Calculated properties

1. Gd–Ti co-doped polar o-phase Hf0.5Zr0.5O2 (Pca2_1) with Gd on 12.5% and Ti on 6.25% of cation sites, compensated by vacancies on 3.12% of O sites, cell and ions relaxed to zero stress, single Hf13Zr13Gd4Ti2O62 SQS cell: r2SCAN+rVV10 (remark: the polar phase is strongly distorted) average clamped static dielectric constant 24.7, ε11^S (static, a = long axis) 21.4, strain-clamped static dielectric constant εbb 25.5, static dielectric constant along the polar c axis at fixed strain 27.1
2. amorphous In-Ga-Zn-O (In:Ga:Zn = 1:3:6), O atom (bonded to 1 Ga and 3 Zn; 3.15 Å from the defect) at interstitial H (charge -1; as a hydroxyl; nearest metals Zn at 2.5 Å, Zn at 2.5 Å, Zn at 2.6 Å, Zn at 2.8 Å and Zn at 3.0 Å): r2SCAN (remark: not checked against measurements; a learned potential made the glass; it may ionize in a larger cell; metals trap two of the electrons, and in HSE06 such forms are almost never as stable as charge +1; without the cell's charged background, about 0.2 eV higher per unit of positive charge; with the core hole its sign may differ) initial-state ΔBE(O 1s) vs. the O mean in the defect-free film 0.06 eV, initial-state contribution to the O 1s binding energy shift, referenced to the same atom with no defect present -0.04 eV
3. alpha-Al2O3 (space group R-3c), Gd on Al's site, neutral, 1e20 defects/cm³: HSE06 (partly with r2SCAN force constants) + T-matrix and Boltzmann transport (remark: the same calculation in r2SCAN missed its lab check) mean phonon-defect scattering rate at 2 THz (mass perturbation only) 2.7 ns⁻¹, mean phonon-defect scattering rate at 3 THz (mass perturbation only) 34 ns⁻¹, mean phonon-defect scattering rate at 4 THz (mass perturbation only) 410 ns⁻¹, mean phonon-defect scattering rate at 6 THz (mass perturbation only) 97 ns⁻¹, mean phonon-defect scattering rate at 8 THz (mass perturbation only) 71 ns⁻¹, mean phonon-defect scattering rate at 12 THz (mass perturbation only) 42 ns⁻¹
4. gas-phase EI fragmentation pathway MoF5(NH2) + e⁻ → MoF4(NH2) + F⁺ + 2e⁻: r2SCAN-D4//ωB97X-D3(BJ) (remark: not checked against measurements) thermodynamic threshold energy at 0 K 21.15 eV
5. gas-phase dissociative ionization e⁻ + TaCl3(OMe) → TaCl3⁺ + OCH3 + 2 e⁻: PBE0-D3(BJ)//ωB97X-D3(BJ) (remark: not checked against measurements) thermodynamic threshold energy at 0 K 11.94 eV
6. Sb in place of one N atom in the top plane of the TiN(100) surface, off-site relaxation of Sb: rev-vdW-DF2 (remark: this method missed its lab check on pure metals) substitution energy (Sb taken from gaseous SbH3 minus 3/2 H2, N returned to gaseous NH3 minus 3/2 H2) -0.68 eV
7. HNEt2 adsorbed on α-cristobalite SiO2(101) with 2.4 OSiMe3 and 2.4 OH per nm², coverage 0.61 × 10¹⁴ cm⁻², molecular state: r2SCAN+rVV10 (remark: distant slab atoms move, so it may depend on the cell's size; one of several forms of this termination) E_def(surface) 0.35 eV, deformation energy of the adsorbate 0.02 eV, interaction energy of the strained adsorbate and surface in the distortion/interaction analysis -1.20 eV, non-local dispersion part of the adsorption energy -0.51 eV
8. a-TiO2 (4.1 OH/nm²), reaction Ru(tmm)(CO)3 → Ru(tmm)(CO)2* + CO (Ru(tmm)(CO)3 = tricarbonyl(trimethylenemethane)ruthenium) at a full inhibitor layer of (dimethylamino)trimethylsilane (bound by SiMe3(NMe2) + H* → SiC3H9* + C2H7N; 3.4 per nm²), less one molecule per cell,, cell footprint 1.46 nm²: ωB97M-V//r2SCAN+rVV10 (remark: not checked against measurements; one patch of a glass that a learned potential made) apparent activation energy relative to the separated reactants 1.03 eV, activation barrier relative to the adsorbed state 1.68 eV, E(adsorbed products) − E(separated reactants) 0.34 eV, ΔE, separated reactants → separated products 0.60 eV
9. a bilayer of α-In2Se3 (fourfold side down) on α-In2Se3 (fourfold side up) in AcBbA BcCaB stacking, at -4% biaxial strain, sites lettered from the bottom, anions in capitals: HSE06 on r2SCAN+rVV10 geometries (remark: not checked against measurements; a layer's own planes slip at some shifts, so it may keep its form only by symmetry) calculated band-gap energy 1.3 eV
10. titanium impurity at the CSL Σ3 (112)[1-10] symmetric tilt boundary in face-centred cubic copper, 0.63 nm² per solute atom: RPBE (remark: only its sign in r2SCAN was checked against measurements) solute-induced change in the work of separation per solute atom in the Rice-Wang model, solute staying where cleavage leaves it (negative = embrittling) 0.40 eV
11. aqueous oxidation of the Si-Si bond of Si(SiH3)2(OH)-SiH3 (a cluster model of silicon) by H2O2 with F⁻, +3 explicit H2O, [preassociated etchant] = 1 M, stepwise oxidation: ωB97M-V/SMD//B3LYP-D4 (remark: this method missed its lab check) complexation free energy at 25 °C (reactant complex minus separated reactants) 6.1 kJ mol⁻¹, ΔG_TS1 referenced to the separate reactants (Si–O bond making and H transfer, T = 25 °C) 67.5 kJ mol⁻¹, intermediate Gibbs free energy w.r.t. reactants at infinite separation (unbroken bond, 25 °C) 64.0 kJ mol⁻¹, G(TS2) − G(separated reactants) for Si–O bond making, Si–Si and O–O bond breaking and H transfer at 25 °C 78.0 kJ mol⁻¹, relative free energy of the product complex (PC) at 25 °C, with the sum of the isolated reactants set to zero -502.6 kJ mol⁻¹
12. orthorhombic-phase (100) Hf0.5Zr0.5O2 on top of a-SiO2, Hf atom (bonded to 7 O at 1.94 to 2.31 Å; 3.8 Å from the defect's centre; 1.4 Å into the orthorhombic Hf0.5Zr0.5O2 from the interface) at interstitial H (charge +1; 1.4 Å into the amorphous SiO2 from the interface) in a stack: PBEsol ΔSCF on HSE06 geometries (remark: atoms' shifts narrowly missed their lab check; one small model of the interface; the alloy is an ordered stand-in; the frozen core made Hf's shifts 21% too large in test molecules) ΔEB(Hf 4f) relative to the same atom in the defect-free system 0.17 eV, Hf 4f chemical shift due to initial-state effects, relative to the same atom in the defect-free system 0.18 eV, final-state component of the Hf 4f CLS vs. the same atom in the defect-free cell -0.01 eV
13. rutile-phase TiO2 containing 2 Y in place of Ti and 2 Cl in place of O per 8 formula units, lowest arrangement found, stress-free, space group Imma: PBEsol (remark: not checked against measurements) lowest zone-centre optical mode frequency (24-atom cell, LO–TO splitting neglected) 44 cm-1, Gamma-point frequency of the top optical branch (24-atom cell, nonanalytic term omitted) 773 cm-1
14. (Al,Ga):Hf0.5Zr0.5O2, tetragonal P42/nmc, 6.25% Al plus 6.25% Ga cation-site substitution with compensating vacancies on 3.12% of O sites, cell and ions relaxed to zero stress, single Hf14Zr14Al2Ga2O62 SQS cell: r2SCAN+rVV10 (remark: the tetragonal cell is distorted, and is tetragonal only on average) ECN of Ga 4.0, average first-shell bond length of Ga 1.851 Å, ECN of O 3.1, average first-shell bond length of O 2.089 Å
15. Al3Ni (space group Pnma), (001) top surface, current along [100], single crystal with fully diffuse surfaces: r2SCAN + a Boltzmann size-effect model (remark: not checked against measurements; its bulk resistivity comes from a calculation that missed its lab check) line resistivity at 295 K (5 nm CD, aspect ratio 1) 52.2 μΩ-cm, line resistivity at 295 K (10 nm CD, aspect ratio 1) 32.7 μΩ-cm, line resistivity at 295 K (20 nm CD, aspect ratio 1) 23.0 μΩ-cm
16. one Sr atom on freestanding graphene with a single C vacancy surrounded by 3 substitutional N atoms in place of its rim atoms: HSE06+rVV10 on r2SCAN+rVV10 geometries (remark: the same calculation in r2SCAN+rVV10 missed its lab check) E_ads at the most favorable site, referenced to the isolated atom, positive for binding 4.69 eV, transition-state energy relative to the isolated atom, for passage through the sheet 2.35 eV, energy relative to an adatom on the pristine sheet at its deepest site -3.68 eV, relative energy of the pass-through transition state (zero: adatom on pristine sheet) 3.36 eV